DFT results

Pt substituting for Rh (site 1 of 3) in Sc2Ir3Rh3B4 (P2/m) (1 in 6) was studied in HSE06, where its substitution energy equals 0.56 eV.

A P_{O} center (site 3 of 3) in K2LiBO3 (P1) (1-in-18 replacement) was studied in WC (remark: doubtful: it includes the strain energy of another functional's geometry), where its substitution energy equals 6.02 eV.

A Se_{P} center in Pa3P4 (I-43d) (1-in-16 replacement) was studied in PBEsol, where its substitution energy equals -0.17 eV.

A Mo_{Ta} center in 2H-TaS2 (P63/mmc) (1-in-8 replacement) was studied in r2SCAN+D3(BJ), where its substitution energy equals 0.67 eV.

Within MACE-MPA-0 (machine-learned potential), a Ga_{Si} center in reidite (ZrSiO4) (1-in-10 replacement) is found to have a substitution energy of 4.07 eV.

A Cr_{In} center (site 1 of 2) in bixbyite In2O3 (Ia-3) (1-in-16 replacement) was studied in r2SCAN+rVV10 (remark: doubtful: it includes the strain energy of another functional's geometry), where its substitution energy equals -1.11 eV.

A Hg_{Zn} center in Cu6Zn (R-3) (1-in-4 replacement) was studied in PBEsol, where its substitution energy equals 0.81 eV.

A Hf_{Nb} center in TiNb2Mo3 (P4/mmm) (1-in-8 replacement) was studied in BEEF-vdW, where its substitution energy equals 0.36 eV.

Vanadium on the Hg site in stannite Cu2HgGeS4 (I-42m) (1-in-5 replacement) was studied in SOGGA (remark: doubtful: it includes the strain energy of another functional's geometry), where its substitution energy equals -0.11 eV.

Within r2SCAN, Zn substituting for Al in V2Ir3Al (P4/mmm) (1 in 4) is found to have a substitution energy of 1.36 eV.

Within SevenNet-0 (machine-learned potential), a La_{Gd} center (6-fold site) in Gd7RuI12 (R-3) (1-in-14 replacement) is found to have a substitution energy of -0.40 eV.

Within r2SCAN+SOC, a Pt_{Cu} center (next to 10 Cu and 2 Rh) in RhCu8 (I4/mmm) (1-in-24 replacement) (remark: doubtful: it includes the strain energy of another functional's geometry) is found to have a substitution energy of -0.33 eV.